Simulation summary

| crystal | symmetry | theory | result |
|---|---|---|---|
| AgNO2 | Imm2, no. 44 | GW (G0W0@r²SCAN) | theoretical Eg (direct) 3.75 eV; QP renormalization factor Z_VBM 0.74; spectral weight of the quasiparticle peak at the CBM 0.75; theoretical band gap in the presence of spin-orbit coupling 3.24 eV; theoretical smallest same-k valence-to-conduction gap with SOC 3.74 eV |
| MgCd4Te5 | R3m | r²SCAN+rVV10 | Vzz(Mg) 0.05 ×10²¹ V/m²; EFG asymmetry parameter η at the Mg site 0.00; Mg NQCC (absolute value) 0.242 MHz; highest nuclear quadrupole resonance frequency of magnesium 0.073 MHz |